DFT results

Pt2Ru (I4/mmm, tetragonal), point defect Ru_{Pt}⁰, 27-atom cell, Ru-rich
functional: GGA-PBEsol
E_form: -0.15 eV

ordered Hg0.5Zn0.5S0.5Se0.5 (Cm, monoclinic)
functional: HSE
volume: 24.5 Å3/atom

Sr2SiO4 (distrontium silicate) (P2_1/m, monoclinic)
functional: rigid-ion Morse (force field)
polycrystalline shear modulus in the Voigt-Reuss-Hill approximation: 17.35 GPa
modulus of elasticity (Hill average): 46.51 GPa
νH: 0.341
longitudinal wave velocity of the polycrystalline aggregate: 4.213 km s⁻¹
polycrystalline transverse sound velocity: 2.072 km s⁻¹
θD from the mean sound velocity: 276.7 K

Cs2KI3 (P-3m1), (11-20) surface, 10.5 Å film
functional: LDA
E_surf: 0.25 J/m^2

Al6Cd4O12S (I-43m, cubic), point defect He_{i}⁰, 46-atom cell
functional: HSE
calculated widest gap in the density of states around EF: 4.386 eV
calculated electronic gap between occupied and empty levels: 4.386 eV

ZnTi6As2(10-10) slab (P-62m, hexagonal), 5.9 Å film
functional: HSE
work function: 3.89 eV

antiperovskite Ba3SnO (Pm-3m), S substituting for O, 1 in 8
functional: HSE
energy of substitution: 1.80 eV

Sn2BaTe3 (Pmc2_1, orthorhombic), point defect V_{Ba}⁰, 24-atom cell
functional: GGA-PBEsol
calculated widest gap in the density of states around EF: 0.376 eV
calculated electronic gap between occupied and empty levels: 0.000 eV

CoCaSi(100) slab (P4/nmm, tetragonal), 13.5 Å film
functional: GGA-PBEsol
work function: 3.42 eV

HfSnSe2Te2 (C2/m)
functional: GGA-PBEsol
volume: 28.0 Å3/atom

SnMnSb2O8 (Cmmm, orthorhombic), point defect O_{i}⁰, 24-atom cell
functional: PBEsol+U
remark: not the ground state
DOS near EF (about ±0.4 eV): 0.113 states/eV per atom
near-EF spin polarization: 91.07 %
total magnetization of the cell: 9.974 μB
max. atomic spin moment ms: 4.581 μB

In2ScN3 (Immm, orthorhombic)
functional: PET-MAD-S 1.6 (machine-learned potential)
volume: 12.1 Å3/atom

AlKS2(001) slab (C2/c, monoclinic), 7.6 Å film
functional: LDA
ionization energy: 5.53 eV

Co2NiSe4(010) slab (C2/m, monoclinic), 3.5 Å film
functional: GGA-PBEsol
E_surf: 0.48 J/m^2

PdRhLaSbAs, (100)-oriented film, about 9 Å thick (on the ordered crystal's own axes), with Cu for the outermost Rh
functional: HSE03
work function: 4.11 eV

NiCaRb2F6 (Fm-3m, cubic)
functional: AK13
max. atomic spin moment ms: 1.771 μB

Mo13Ti3 (Amm2, orthorhombic), point defect V_{Mo}⁰ (site 1 of 7), 32-atom cell, Ti-rich
functional: GGA-PBEsol
E_form: 3.39 eV

In3Sr2Ba, (101)-oriented film, about 8 Å thick ({310} on the underlying cubic axes)
functional: HSE
calculated energy gap: 0.00 eV

GaNiRhMn (F-43m, cubic)
functional: GGA-PBEsol
magnetic moment per atom: 1.10 Bohr magnetons per atom

Cu2SnS3 (Fdd2), (010) surface, 17.1 Å film
functional: GGA-PBEsol
E_vac − E_CBM: 4.81 eV

LaAgZn2 (Pnma), (100) surface, 10.5 Å film
functional: GGA-PBEsol
E_surf: 1.19 J/m^2

TaHf2Se3Te3 (Cm, monoclinic), isolated sheet, 2 layers
functional: r2SCAN+D3(BJ)-ATM+SOC
calculated energy gap: 0.00 eV

GeTe, neutral Te vacancy in a sheet, 32-atom cell
functional: HISS
calculated widest gap in the density of states around EF: 1.791 eV
calculated electronic gap between occupied and empty levels: 1.791 eV

SnAg(110) slab (I4/m, tetragonal), 22.5 Å film
functional: r²SCAN
DOS near EF (about ±0.2 eV): 0.332 states/eV per atom

Ni4Pt3(010) slab (Immm, orthorhombic), 7.1 Å film
functional: GGA-PBEsol
work function: 5.24 eV

Ga2Al2Mn3YO12 (C2/m, monoclinic)
functional: r²SCAN
remark: not the ground state
B0: 227 GPa

RhLaAsO (P4/nmm, tetragonal), point defect Pb_{As}, 1 in 8
functional: HSE
energy of substitution: 1.09 eV

A15 SnMo3, point defect Ga_{Sn}, 1 in 8
functional: r²SCAN
a-axis lattice constant: 5.075 angstrom
avg. dopant–NN distance (12 neighbors): 2.781 angstrom
change in average atomic volume: -1.088 %

Sn5BiSe6 (C2/m), Al substituting for Sn (site 3 of 3), 1 in 20
functional: optB88-vdW
remark: doubtful: the cells may differ in a second way, such as a distortion that only some of them made, so their differences needn't come from the stated change
DOS near EF (about ±0.4 eV): 0.241 states/eV per atom

HgAg2GeSe3Te(010) slab (Cm, monoclinic), 4.2 Å film
functional: GGA-PBEsol
E_vac − E_CBM: 4.07 eV

Mg3Y4Ga (P4/mmm), In substituting for Mg (next to 6 Mg and 8 Y), 1 in 12
functional: optB86b-vdW
DOS near EF (about ±0.4 eV): 0.886 states/eV per atom

Si2CGe (Fmm2), (100) surface, 5.2 Å film
functional: GGA-PBEsol
ionization energy: 4.89 eV